Simulation summary

crystal, system, method, remark, log10(kf/s⁻¹) at 100 °C starting from the adsorbed pre-reaction complex, log10(kf/s⁻¹) at 200 °C starting from the adsorbed pre-reaction complex, log10(kf/s⁻¹) at 300 °C starting from the adsorbed pre-reaction complex, log10(kf/s⁻¹) at 400 °C starting from the adsorbed pre-reaction complex
(101) surface of α-cristobalite SiO2 with 4.9 Q³ silanols per nm², "reaction O-Zr(NEtMe)3* + N2H4 → O-Zr(NEtMe)2(NHNH2)* + HNEtMe (co-reactant's ligand exchange; following O-H* + Zr(NEtMe)4 → O-Zr(NEtMe)3* + HNEtMe; the grafted Zr is bonded to one O and one OH of the surface), simulation cell of area 1.63 nm²", transition-state theory on rev-vdW-DF2//r2SCAN+rVV10, r2SCAN+rVV10 missed its lab check on barriers; a barrierless path may exist; a higher saddle may lie on the way; a lower path may exist, 3.0, 5.0, 6.2, 7.1